Simulation summary

DFT (PBE) gives FeB-type TiSi in Pnma an energy of formation of -0.8 eV per atom. In the lab, it shows a formation enthalpy of -164.6 kJ/mol (298 K).
TPSS predicts that a two-dimensional structure of anhydrous magnesium chloride in Pmma, no. 51 (3 layers) has an ionization potential of 7.7 eV.
DFT (PBE) gives TaTi in Pm-3m a density of states within about 0.4 eV of the Fermi level of 1.836 states/eV per atom and an energy of mixing from Ta and Ti in the Im-3m structure of 58.47 meV/atom.
r2SCAN meta-GGA gives the (0 1 0) surface plane of Ti3SeS2 in Cm, no. 8 (6.5 Å film) an ionization potential of 3.8 eV.
DFT (PBE) gives neutral O_i in WC-type niobium(III) nitride in P-6m2, no. 187 (under -0.5% of biaxial strain in the (0001) plane, 36-atom cell, Nb-rich) a defect formation energy of 0.7 eV.
PBE+D3(BJ) predicts that the (1 0 0) surface plane of Cu3Ti-type Cu3Sn (4.3 Å film) has a density of states within about 0.2 eV of the Fermi level of 0.487 states/eV per atom.
DFT (PBEsol) predicts that the (0 0 1) surface plane of iron monoboride in Pnma, no. 62 (7.9 Å film) has a density of states within about 0.2 eV of the Fermi level of 0.661 states/eV per atom, a spin polarisation near the Fermi level of -47.05 % and a largest spin moment on one atom of 1.800 μB.
DFT (PBEsol) gives the (11-20) surface plane of EuGaAl2As in P3m1, no. 156 (6.3 Å film) a calculated band gap of 0.0 eV.
r2SCAN+rVV10 gives α-tin(II) selenide an energy of formation of -0.5 eV per atom. Measurements on it find a formation enthalpy of -21.5 kcal/mol (298 K).
PBE0@PBE gives the (311) surface of cubic SrF2 in Fm-3m (10.4 Å film) a calculated band gap of 8.1 eV.
DFT-LDA gives the (1 0 0) surface plane of GeTiO4 in Cmmm, no. 65 (12.8 Å film) an ionization potential of 7.9 eV.
DFT (PBEsol) gives CsRb3O4 in C2, no. 5 an energy of formation of -1.1 eV per atom.
rSCAN gives neutral V_O (next to 1 Cd and 3 Mg) in MgCdZnO3 in P3m1, no. 156 (24-atom cell, from the pure elements) (remark: doubtful: it includes the strain energy of another functional's geometry) a defect formation energy of 5.0 eV.
DFT (PBEsol) gives Cs2KCrF6 in Fm-3m an energy of formation of -2.8 eV per atom.
DFT (PBEsol) predicts that B substituting for Ge (next to 6 Te) in SnGe2SeTe2 in P3m1 (25% B) has a calculated gap between filled and empty levels of 0.000 eV.
DFT (PBEsol) gives the (10-11) surface plane of IrCo6 in R-3, no. 148 (8.3 Å film) a mean distance to the nearest neighbour of 2.381 Å, a distance between the film's outermost nuclei of 7.425 Å and a shortest distance between two atoms of 2.342 Å.